First-principles data

TiVSn2S8 (P-3m1), -3.6% biaxial strain in the (0001) plane by rVV10 → out-of-plane strain ε_⊥ for the (0001) orientation 2.804 %